DFT results

## GaN(0001) fully covered by OH and H2O in a 3:1 ratio, one per top Ga site, reaction Ru(tmm)(CO)3 → Ru(tmm)(CO)2* + CO (Ru(tmm)(CO)3 = tricarbonyl(trimethylenemethane)ruthenium), in-plane cell area 1.05 nm², pressure of the gas 10 Pa
transition-state theory on rev-vdW-DF2//r²SCAN+rVV10 results
remark: this method missed its lab check on sticking probabilities; the polar slab has an unscreened field; the slab has a lower form
Arrhenius activation energy for reaction from the adsorbed state (250 °C): 1.70 eV
log10 of the rate constant from the adsorbed state in s⁻¹ at 250 °C: -3.3
common logarithm of the rate coefficient for the reverse process (per second) at 250 °C: 9.0
log10 of the reactive sticking coefficient at 250 °C: -17.3

## amorphous SiO2 with 4.1 OH/nm², reaction O-H* + Si(NCO)4 → O-Si(NCO)3* + HNCO at a full inhibitor layer of (dimethylamino)trimethylsilane (bound by SiMe3(NMe2) + H* → SiC3H9* + C2H7N; 2.8 per nm²), less one molecule per cell,, in-plane cell area 1.45 nm², pressure of the gas 10 Pa
transition-state theory on r²SCAN+rVV10 results
remark: not checked against measurements; one patch of a glass that a learned potential made; the slab has a lower form; with estimated vibrations
common logarithm of the net per-site reaction rate in s⁻¹ at 150 °C, competition from other reactions ignored: -10.8
common logarithm of the net per-site reaction rate in s⁻¹ at 250 °C, competition from other reactions ignored: -9.3
common logarithm of the net per-site reaction rate in s⁻¹ at 350 °C, competition from other reactions ignored: -8.2